First-principles data

The band of the N-H stretch of NH bonded to Hf and N (one mode per cell) at the reacting site after the step O-HfCl3* + N2H4 → O-HfCl2(NHNH2)* + HCl (earlier: HfCl4 binds at O-H and loses Cl as HCl) on α-cristobalite SiO2(101) with 4.9 single silanols per nm² (1.6 nm² cell) was studied in DFT (PBEsol) (remark: not checked against measurements; the product may have lower forms), where its per-cell infrared absorption intensity for light polarized normal to the surface equals 4.4 km/mol.
The band of the rock of NH2 bonded to Si (3 modes per cell) at the reacting site before the step N-H* + SiMe3(NMe2) → N-SiMe3* + HNMe2 on Si(100)-(2×1), with one NH2 and one H on each dimer, and every NH2 on the same side of the row (1.2 nm² cell) was studied in DFT (PBEsol) (remark: not checked against measurements), where its per-cell infrared absorption intensity for light polarized normal to the surface equals 0.9 km/mol.
Within r2SCAN+rVV10, the band of the antisymmetric deformation of CH3 bonded to C (mixed with the antisymmetric deformation of CH3 bonded to N; scissor of CH2 bonded to C and N; 7 modes per cell) at the reacting site after the step N-H* + Hf(NEtMe)4 → N-Hf(NEtMe)3* + HNEtMe on β-Si3N4(0001) with 6.0 NH2/nm² and 6.0 NH/nm² (1.5 nm² cell) (remark: not checked against measurements; the product may have lower forms) is found to have a per-cell infrared absorption intensity for light polarized normal to the surface of 16 km/mol.
Within DFT (PBEsol), the band of the antisymmetric Al-O stretch of OH bonded to three Al (mixed with the skeletal bend at OH bonded to three Al; motion of the slab's own bonds; 7 modes per cell) on chlorinated α-Al2O3(0001), with 5.1 terminal Cl and 5.1 bridging OH per nm² (1.4 nm² cell) (remark: not checked against measurements; rough, from few k-points) is found to have an in-plane infrared intensity Ix + Iy per cell of 1600 km/mol.